Si(100)-(2×1), with one Cl on each dimer atom, one impact of a neutral 50 eV Ar atom, incident along the normal, on a line that passes 0.51 Å from Cl 1.9 Å above the top and 0.27 Å from Si at the top, slab at 0 K, depths below the host's highest atom, negative above it / r2SCAN molecular dynamics (remark: one trajectory, not a mean) / kinetic energy (KE) of the bombarding particle after 0.8 fs 50.01 eV / kinetic energy (KE) of the bombarding particle after 5 fs 49.93 eV / kinetic energy (KE) of the bombarding particle after 9.2 fs 48.85 eV / kinetic energy (KE) of the bombarding particle after 13.5 fs 41.97 eV / kinetic energy (KE) of the bombarding particle after 18.7 fs 19.02 eV / kinetic energy (KE) of the bombarding particle after 27.9 fs 9.47 eV